| Crystal | Symmetry | System | Method | Remark | Smallest-magnitude principal value of the ⁷³Ge hyperfine tensor [MHz] | Intermediate-magnitude principal value of the ⁷³Ge hyperfine tensor [MHz] | Largest-magnitude principal value of the ⁷³Ge hyperfine tensor [MHz] |
|---|---|---|---|---|---|---|---|
| diamond-cubic germanium | Fd-3m | (V_{Ge} + V_{Ge}) complex, at the measured lattice, charge -3, spin 1/2, about C1 symmetry, nucleus: Ge with 3 Ge at 2.49 to 2.53 Å, 4.29 Å from the atom with the most spin | hybrid DFT (HSE06) | probably depends on the cell's size; sensitive to the k-mesh; rough, as it's sensitive to the k-mesh; the isotropic part lacks core polarization | 60.9 | 61.7 | 68.9 |